Computed values

crystal; space group; case; functional; remark; result
Si-H cleavage reaction between the HF2⁻ anion and the native oxide layer on Si in aqueous media (cluster model: Si(OSiH3)(SiH3)2-H); -; 3 additional explicit water molecules, 1 M etchant, associative mechanism; LC-ωPBE-D3(BJ)/SMD//B3LYP-D4; "this method missed its lab check; the change with temperature is unreliable; rough, as its top isn't a saddle"; log10 of the Eyring rate per bond in s⁻¹ (80 °C, 1 mol/L of etchant) -1.4
gas-phase DI process e⁻ + Rh(SiH3)(CO)4 → 2e⁻ + Rh(CO)4⁺ + SiH3; -; -; B2GP-PLYP-D3(BJ)//ωB97X-D3(BJ); not checked against measurements; thermochemical threshold energy at 0 K 9.70 eV
CH2NH* decomposition to CHNH* + H* on the Si termination of C49-TiSi2(021) in the a < c < b cell setting; -; -; harmonic transition-state theory on RPBE//rev-vdW-DF2; the surface itself rearranges; "log10 of the forward rate constant in s⁻¹ (200 °C) 4.9; log10 of the forward rate constant in s⁻¹ (300 °C) 6.3; log10 of the forward rate constant in s⁻¹ (400 °C) 7.4"
O at the Σ3 (112)[1-10] symmetric tilt grain boundary in fcc Ir; -; one solute atom per 0.72 nm²; r2SCAN; this method missed its lab check; segregation energy from a substitutional site in bulk Ir (negative if bound) (most stable site) -0.66 eV
compacted amorphous SiO2; -; reaction Si-O + H2O → Si-OH + H-O of one molecule with one Si-O bond, one bond chosen as representative, 1.63 Å long, coordination 4 O at the attacked Si and 2 Si at the leaving O, angle at that O 131°; rev-vdW-DF2 on r2SCAN+rVV10 geometries; "barely checked against measurements; the glass is a bond-switching model; probably about 0.2 eV too low, to judge by coupled cluster on molecules; the attacked bond doesn't fully break"; transition-state energy (relative to the free gas and the empty glass) 1.65 eV
diamond cubic Si; Fd-3m; Ta on Si's site, charge +1; r2SCAN; "such values missed their lab check; one k-point can split like atoms by about 0.3 eV; the frozen core may make Si's shifts 10 to 20% too large"; "initial-state Si 2p binding-energy shift from the perfect crystal (mean over 3 atoms 2.5 Å from the defect's centre) 0.02 eV; initial-state Si 2p binding-energy shift from the perfect crystal (one atom 2.7 Å from the defect's centre) 0.35 eV; initial-state Si 2p binding-energy shift from the perfect crystal (mean over 3 atoms 3.2 Å from the defect's centre) 0.53 eV; initial-state Si 2p binding-energy shift from the perfect crystal (mean over 3 atoms 3.8 Å from the defect's centre) 0.38 eV; initial-state Si 2p binding-energy shift from the perfect crystal (mean over 5 atoms 4.1 Å from the defect's centre) 0.28 eV; initial-state Si 2p binding-energy shift from the perfect crystal (mean over 3 atoms 5.4 Å from the defect's centre) 0.41 eV"
dissociative electron ionisation of an isolated GeHBr3 molecule giving neutral GeBr3, H⁺ and 2 outgoing electrons; -; -; ωB97M-V//ωB97X-D3(BJ); not checked against measurements; thermochemical threshold energy at 0 K 16.58 eV
(La, H) co-doped anatase TiO2 (1 La_Ti + 1 H_i in 8 f.u.); -; stress-free, lowest-energy arrangement identified; PBEsol; "the same calculation in r2SCAN+rVV10 missed its lab check; the rutile cell is partly reconstructed; these methods wrongly put other TiO2 phases below rutile"; energy relative to the rutile phase -58.0 meV per formula unit
monoclinic HfO2; P21/c; interstitial boron (B_i), charge +1, atom: Hf with 7 O at 2.04 to 2.19 Å and 1 B at 2.57 Å, 2.6 Å from the defect; r2SCAN; -; "Bader charge of Hf (ground state) 2.62 e; change in the Bader charge of Hf (from the perfect crystal) -0.03 e"
gaseous HfOCl2⁺; -; doublet, cation of: dichlorooxohafnium; ωB97X-D3(BJ); -; "harmonic wavenumber (mode 1 of 6 in ascending order) 86 cm-1; harmonic wavenumber (mode 2 of 6 in ascending order) 101 cm-1; harmonic wavenumber (mode 3 of 6 in ascending order) 138 cm-1; harmonic wavenumber (mode 4 of 6 in ascending order) 448 cm-1; harmonic wavenumber (mode 5 of 6 in ascending order) 454 cm-1; harmonic wavenumber (mode 6 of 6 in ascending order) 697 cm-1"
the reaction Co(CH2CHCH2)* → Co(CH2CHCH)* + H* on Al/Co-terminated CoAl(110); -; -; rev-vdW-DF2; "this method puts whole depositions too far uphill; the program warned about an electronic state"; reaction energy (each species adsorbed separately) -0.04 eV
HF adsorbed on the clean GaAs(110) surface; -; not dissociated, surface concentration 0.74E14 cm-2; r2SCAN+rVV10; -; "deformation energy of the surface 0.08 eV; deformation energy of the adsorbate 0.04 eV; interaction energy of the deformed adsorbate and surface -0.69 eV; nonlocal dispersion term of the adsorption energy -0.08 eV; zero-point energy change on adsorption 0.04 eV; highest harmonic wavenumber of the adsorbate 3196 cm-1"
protolytic elimination of HCl from BCl3 + HI to form BCl2I in the gas phase; -; -; transition-state theory with Eckart tunneling on r2SCAN-D4//ωB97X-D3(BJ); the same calculation in ωB97M-V missed its lab check on rates; "log10 of the rate constant in cm³ molecule⁻¹ s⁻¹ (100 °C, high-pressure limit) -24.9; log10 of the rate constant in cm³ molecule⁻¹ s⁻¹ (200 °C, high-pressure limit) -22.3; log10 of the rate constant in cm³ molecule⁻¹ s⁻¹ (300 °C, high-pressure limit) -20.6; log10 of the rate constant in cm³ molecule⁻¹ s⁻¹ (400 °C, high-pressure limit) -19.3"
electron-impact ion-pair formation from gas-phase Mo(C6H6)(CO)3 producing Mo(C6H6)(CO)2⁻ and CO⁺; -; -; PBE0-D3(BJ)//ωB97X-D3(BJ); not checked against measurements; thermochemical threshold energy at 0 K 15.10 eV
a-In-Zn-O (cation ratio In:Zn = 5:1); -; "O atom (bonded to 3 In and 1 Zn; 2.66 Å from the defect) at an O vacancy holding two H (charge +2; as one H on metal and a hydroxyl; the missing O was bonded to 3 In; nearest metals In at 2.1 Å, In at 2.1 Å, In at 2.3 Å, In at 3.4 Å and In at 3.6 Å)"; LAK on r2SCAN geometries; "such values missed their lab check; a learned potential made the glass; includes a lasting rearrangement of the glass"; quadrupole coupling C_Q of ¹⁷O 1.58 MHz
Ir3Hf5; P63/mcm; at the r2SCAN equilibrium geometry; LAK; -; "ballistic conductance per area (across the (0001) plane) 0.458 ×10¹⁵ S/m²; ballistic conductance per area (across the (10-10) plane) 0.275 ×10¹⁵ S/m²; ballistic conductance per area (across the (11-20) plane) 0.276 ×10¹⁵ S/m²; ballistic conductance per area (across the (10-11) plane) 0.413 ×10¹⁵ S/m²"
isolated neutral O–Na atom pair; -; most stable electronic state found, E = 0 for the dissociated atoms; scalar-relativistic ωB97M-V; not checked against measurements; "interaction energy (0.07 Å apart) 11405.8 eV; interaction energy (0.1 Å apart) 6770.4 eV; interaction energy (0.125 Å apart) 4748.4 eV; interaction energy (0.15 Å apart) 3498.7 eV; interaction energy (0.2 Å apart) 2115.5 eV; interaction energy (0.25 Å apart) 1388.6 eV"
an isolated pair of neutral Zn and I atoms; -; lowest electronic state found, head-on collision, by centre-of-mass energy; scalar-relativistic Hartree-Fock; not checked against measurements; "distance of closest approach (at 1000 eV) 0.646 Å; distance of closest approach (at 3000 eV) 0.4607 Å"
gaseous CH2OH; -; name: hydroxymethyl radical; PBE0-D3(BJ)//ωB97X-D3(BJ); "not checked against measurements; the ion is at best metastable"; anion vertical detachment energy 0.46 eV
N-for-O substitution in a monoclinic HfO2(010) stack with Pt(111) electrodes on both sides; -; within the monoclinic HfO2 layer, d = 9.7 Å from the electrode's outermost plane, interface 1, 3 Hf neighbours, 9.4×10¹³ cm^-2; HSE06; "one site in one model; includes a false magnetism of the electrode; not checked against measurements"; formation energy at the electrode's Fermi level (against N2 molecules and O2 molecules) 4.62 eV
reaction AlH(N(CH3)3)* → Al(N(CH3)3)* + H* on Al-terminated Al3Ti(110); -; -; harmonic transition-state theory on r2SCAN+rVV10//rev-vdW-DF2; "the same calculation in rev-vdW-DF2 missed its lab check on barriers; the saddle has no imaginary mode on a rigid slab"; "log10 of the forward rate constant in s⁻¹ (200 °C) 6.6; log10 of the forward rate constant in s⁻¹ (300 °C) 7.7; log10 of the forward rate constant in s⁻¹ (400 °C) 8.5; log10 of the backward rate constant in s⁻¹ (300 °C, per site at unit coverages) 8.4"
the gas-phase abstraction Ir(MeCp)(chd) + OH → Ir(cyclo[CH2CHCHCHCHCH])(MeCp) + H2O; -; chd: 1,3-cyclohexadiene; ωB97X-D3(BJ); -; "C-H distance (reacting bond in the first reactant) 1.11 Å; C-H Mayer bond order (reacting bond in the first reactant) 0.93; Hirshfeld charge on the Ir in the first reactant 0.15 e; Hirshfeld charge on the C at the reaction site in the first reactant -0.08 e"
a-In2O3; -; "O atom (neighbours In at 2.01 Å (which has 6 O), In at 2.08 Å (5 O), In at 2.10 Å (5 O); 2.43 Å from the defect) at interstitial H (charge -1; as H on metal; nearest metals In at 1.8 Å, In at 1.9 Å, In at 3.2 Å, In at 3.3 Å and In at 3.4 Å)"; LAK on r2SCAN geometries; "such values missed their lab check; a learned potential made the glass; usually not the lowest form at this charge; includes a lasting rearrangement of the glass"; "quadrupole coupling C_Q of ¹⁷O 3.82 MHz; field-gradient asymmetry η 0.20"
SiHF2 adsorbed on Si-terminated t-MoSi2(112); -; -; rev-vdW-DF2; "this method missed its lab check; some starts fell apart, so it may be short-lived"; formation energy (against HF(g), SiH4(g) and H2(g)) -3.22 eV
gas-phase DI process e⁻ + Ni(C2H4)(CO) → 2e⁻ + Ni(C2H4)⁺ + CO; -; -; CCSD(T)//ωB97X-D3(BJ); "not checked against measurements; some of this molecule's thresholds have a large triples correction"; thermochemical threshold energy at 0 K 9.04 eV
the aqueous cleavage of the Si-Ge bond of SiH(OH)2-GeH3 (a cluster model of SiGe) by HF; -; 3 further explicit waters, etchant at 1 mol/L, associative path; ωB97M-V/SMD//B3LYP-D4; this method missed its lab check; "electronic energy of the reactant complex relative to the separated reactants -37.9 kJ/mol; electronic energy of the first transition state relative to the separated reactants (Si-F forms and 2 H transfers) -4.4 kJ/mol; electronic energy of the first intermediate relative to the separated reactants (adduct) -17.7 kJ/mol; electronic energy of the second transition state relative to the separated reactants (Si-Ge breaks) 0.3 kJ/mol; electronic energy of the second intermediate relative to the separated reactants (with the bond broken and a new group on the center) -20.6 kJ/mol; electronic energy of the third transition state relative to the separated reactants (H transfer) -18.9 kJ/mol"
Al3Os2; I4/mmm; Os-rich by 0.2 at.%; r2SCAN + dilute-defect thermodynamics; "this method missed its lab check on diffusion in compounds; a lower path may exist; uses lower magnetic states in which it wasn't relaxed"; "effective activation energy at 300 °C of diffusion by the Al antisite-vacancy pair, formation plus migration (along c) 8.00 eV; effective activation energy at 300 °C of diffusion by the Os antisite-vacancy pair, formation plus migration (along c) 4.65 eV; effective activation energy at 300 °C of diffusion by the divacancy, formation plus migration (along c) 7.46 eV; effective activation energy at 300 °C of diffusion by the Al interstitial, formation plus migration (along c) 7.87 eV; effective activation energy at 300 °C of diffusion by the Os interstitial, formation plus migration (along c) 6.89 eV"
gaseous CH3Br; -; name: bromomethane; r2SCAN-D4//ωB97X-D3(BJ); this method's mean absolute error is over its lab check's limit; vertical ionization energy 10.38 eV
planar-constrained hexagonal h-GaN with 8.33% of the cations replaced by La; -; epitaxial constraint: wurtzite-phase (0001), biaxial strain 0%, single quasirandom configuration, Ga44La4N48; HSE06 on r2SCAN+rVV10 geometries; not checked against measurements; energy relative to the wurtzite film 500.3 meV per formula unit
amorphous InGaZnO4 of low density (4.75 g/cm³); -; "O atom (bonded to 1 Ga and 2 Zn; to 1 In, 1 Ga and 1 Zn without the defect; 3.16 Å from the defect) at an O vacancy holding one H (charge -1; as H on metal; the missing O was bonded to 2 In and 1 Ga; nearest metals Ga at 1.9 Å, In at 2.0 Å, In at 3.1 Å, Zn at 3.1 Å and In at 3.8 Å)"; r2SCAN; "such values missed their lab check; a learned potential made the glass; it may ionize in a larger cell; metals trap two of the electrons, and in HSE06 such forms are almost never as stable as charge +1"; "quadrupole coupling C_Q of ¹⁷O 4.05 MHz; field-gradient asymmetry η 0.41"
gas-phase dissociative electron attachment e⁻ + Si(vinyl)2 → Si(vinyl) + C2H3⁻; -; -; PBE0-D3(BJ)//ωB97X-D3(BJ); not checked against measurements; thermochemical threshold energy at 0 K 2.98 eV
4-layer MoSe2 nanosheet with AbA–BcB–AbA–BcB interlayer registry; -; bottom-up stacking notation, uppercase anions, clamped-ion calculation with symmetric dual-gate doping and 300 K carriers; LDA; not checked against measurements; "share of the carriers on layer 1 from the bottom with 3×10¹³ holes per cm² 0.16; share of the carriers on layer 2 from the bottom with 3×10¹³ holes per cm² 0.36; share of the carriers on layer 3 from the bottom with 3×10¹³ holes per cm² 0.31; share of the carriers on layer 4 from the bottom with 3×10¹³ holes per cm² 0.17; share of the carriers on layer 1 from the bottom with 1×10¹³ holes per cm² 0.13; share of the carriers on layer 2 from the bottom with 1×10¹³ holes per cm² 0.42"